Calculated properties

ScMn2Al4 (I4/mmm) / DFT (r2SCAN) / elastic stiffness constant C13: 17.55 GPa / elastic stiffness constant C33: 248.7 GPa / elastic stiffness constant C44: 63.89 GPa / highest spin moment of any atom: 2.989 Bohr magnetons / Poisson's ratio (Voigt–Reuss–Hill average): 0.177 / polycrystalline longitudinal sound velocity: 6.883 km/s
tetragonal Be2HgZn2Te5 (No. 119) / DFT (PBEsol) / elastic stiffness constant C13: 41.15 GPa / elastic stiffness constant C33: 78.52 GPa / elastic stiffness constant C44: 31.63 GPa / Poisson's ratio (Voigt–Reuss–Hill average): 0.292 / polycrystalline longitudinal sound velocity: 3.747 km/s / shear sound speed (polycrystalline): 2.032 km/s
hexagonal SnNi5 (No. 189) / DFT (PBEsol) / elastic stiffness constant C13: 135.4 GPa / elastic stiffness constant C33: 341.4 GPa / elastic stiffness constant C44: 63.68 GPa / highest spin moment of any atom: 0.101 Bohr magnetons / Poisson's ratio (Voigt–Reuss–Hill average): 0.343 / polycrystalline longitudinal sound velocity: 5.518 km/s
tetragonal Fr2PdH4 (No. 139) / hybrid DFT (HSE06) / elastic stiffness constant C13: 7.94 GPa / elastic stiffness constant C33: 23.14 GPa / elastic stiffness constant C44: 4.47 GPa / Poisson's ratio (Voigt–Reuss–Hill average): 0.320 / polycrystalline longitudinal sound velocity: 1.877 km/s / shear sound speed (polycrystalline): 0.967 km/s
CsRbLi2Te2 (P4mm) / DFT (r2SCAN) / elastic stiffness constant C13: 11.58 GPa / elastic stiffness constant C33: 25.31 GPa / elastic stiffness constant C44: 6.23 GPa / Poisson's ratio (Voigt–Reuss–Hill average): 0.271 / polycrystalline longitudinal sound velocity: 2.769 km/s / shear sound speed (polycrystalline): 1.551 km/s
rhombohedral BiScCl6 (No. 148) / DFT (PBEsol) / elastic stiffness constant C13: 16.85 GPa / elastic stiffness constant C33: 44.07 GPa / elastic stiffness constant C44: 21.96 GPa / Poisson's ratio (Voigt–Reuss–Hill average): 0.219 / polycrystalline longitudinal sound velocity: 3.358 km/s / shear sound speed (polycrystalline): 2.013 km/s
tetragonal BaYAlO4 (No. 107) / DFT (r2SCAN) / elastic stiffness constant C13: 75.26 GPa / elastic stiffness constant C33: 169.4 GPa / elastic stiffness constant C44: 79.90 GPa / Poisson's ratio (Voigt–Reuss–Hill average): 0.250 / polycrystalline longitudinal sound velocity: 6.359 km/s / shear sound speed (polycrystalline): 3.671 km/s
tetragonal MoRh2 (No. 139) / DFT (PBEsol) / elastic stiffness constant C13: 208.8 GPa / elastic stiffness constant C33: 450.7 GPa / elastic stiffness constant C44: 174.2 GPa / Poisson's ratio (Voigt–Reuss–Hill average): 0.288 / polycrystalline longitudinal sound velocity: 6.281 km/s / shear sound speed (polycrystalline): 3.426 km/s
KIrS2 (P-3m1) / HISS / elastic stiffness constant C13: 38.85 GPa / elastic stiffness constant C33: 122.0 GPa / elastic stiffness constant C44: 33.92 GPa / Poisson's ratio (Voigt–Reuss–Hill average): 0.261 / polycrystalline longitudinal sound velocity: 4.880 km/s / shear sound speed (polycrystalline): 2.774 km/s
FrCs2Ag3Sb2 (R-3m) / DFT (PBEsol) / elastic stiffness constant C13: 12.97 GPa / elastic stiffness constant C33: 33.96 GPa / elastic stiffness constant C44: 9.00 GPa / Poisson's ratio (Voigt–Reuss–Hill average): 0.319 / polycrystalline longitudinal sound velocity: 2.146 km/s / shear sound speed (polycrystalline): 1.106 km/s
rhombohedral In2Al3AsP4 (No. 160) / DFT (r2SCAN) / elastic stiffness constant C13: 41.15 GPa / elastic stiffness constant C33: 155.5 GPa / elastic stiffness constant C44: 36.36 GPa / Poisson's ratio (Voigt–Reuss–Hill average): 0.272 / Vickers hardness (empirical model): 6.311 GPa / polycrystalline longitudinal sound velocity: 6.019 km/s
tetragonal Cu2NiSn (No. 123) / optB88-vdW / elastic stiffness constant C13: 105.0 GPa / elastic stiffness constant C33: 173.7 GPa / elastic stiffness constant C44: 52.63 GPa / Poisson's ratio (Voigt–Reuss–Hill average): 0.357 / polycrystalline longitudinal sound velocity: 4.570 km/s / shear sound speed (polycrystalline): 2.156 km/s
rhombohedral niobium gallium carbide (No. 160) / DFT (PBEsol) / elastic stiffness constant C13: 133.7 GPa / elastic stiffness constant C33: 311.1 GPa / elastic stiffness constant C44: 136.5 GPa / Poisson's ratio (Voigt–Reuss–Hill average): 0.242 / polycrystalline longitudinal sound velocity: 6.697 km/s / shear sound speed (polycrystalline): 3.907 km/s
PtCo3Ni (R3m) / DFT (PBEsol) / elastic stiffness constant C13: 134.1 GPa / elastic stiffness constant C33: 428.8 GPa / elastic stiffness constant C44: 93.77 GPa / highest spin moment of any atom: 1.802 Bohr magnetons / Poisson's ratio (Voigt–Reuss–Hill average): 0.292 / polycrystalline longitudinal sound velocity: 5.681 km/s
NaLiNb2Se4 (P-3m1) / DFT (PBEsol) / elastic stiffness constant C13: 37.36 GPa / elastic stiffness constant C33: 111.4 GPa / elastic stiffness constant C44: 41.50 GPa / Poisson's ratio (Voigt–Reuss–Hill average): 0.230 / polycrystalline longitudinal sound velocity: 4.754 km/s / shear sound speed (polycrystalline): 2.816 km/s
tetragonal vanadium diarsenide (No. 139) / vdW-DF3-opt1 / elastic stiffness constant C13: 100.0 GPa / elastic stiffness constant C33: 77.98 GPa / elastic stiffness constant C44: 56.52 GPa / Poisson's ratio (Voigt–Reuss–Hill average): 0.297 / polycrystalline longitudinal sound velocity: 4.594 km/s / shear sound speed (polycrystalline): 2.468 km/s